According to WC, ScNbC2 (space group No. 166) has a DOS near E_F (about ±0.4 eV) of 0.175 states/eV per atom.
At the DFT-PBEsol level, TiVCo6N2 (space group No. 225) shows a formation energy of -0.2 eV/atom.
At the DFT-r2SCAN level, AgGaNBr (space group No. 160) (remark: doubtful: the gap is so narrow that the bands may be crossed or inverted) shows a computed E_g (direct) of 0.134 eV.
According to LAK, the (010) surface of Ga2AlN3 (space group Immm) (8.3 Å film) has an ionisation energy of 4.7 eV.
According to DFT (LDA), a two-dimensional crystal of ZrSnTe4 has a work function of 5.4 eV.
According to WC, Sb(Ge) in ordered Si0.875Ge0.125 (space group No. 215) (substituted fraction x = 1/4) (remark: doubtful) has a total magnetic moment per cell of 0.002 Bohr magnetons and a largest atomic spin magnetic moment of 0.000 Bohr magnetons.
According to PET-MAD-S 1.6 (machine-learned potential), zinc-blende Sn0.5Ge0.5 has a volume per atom of 29 Å³/atom.
According to rev-vdW-DF2, a film, in (11-20) orientation, of nickel monoaluminide (NiAl) (slab thickness ca. 8 Å, Miller indices {110} referred to the underlying cubic lattice) has a DOS near E_F (about ±0.2 eV) of 0.587 states/eV per atom.
At the MACE-MPA-0 (machine-learned potential) level, the (100) surface of ordered In0.8Ga0.2Te (space group No. 12) (d_slab = 12.4 Å) shows a surface energy σ of 0.2 J m-2.
According to AM05, V(As)^{0} (site 3 of 3) in ordered AlP0.5As0.5 (space group No. 156) (relative to the pure elements, supercell of 48 atoms) (remark: doubtful: it includes the strain energy of another functional's geometry) has a formation energy E_f of 3.7 eV.
At the PET-OMat-S (machine-learned potential) level, Ni2GeSi (space group Pmm2) shows a volume per atom of 12 Å³/atom.
According to mBJ, ordered Ge0.25Si0.75 (space group No. 115) has a computed width of the largest electronic gap close to E_F of 1.068 eV and a computed gap between the highest occupied and lowest unoccupied levels of 1.068 eV.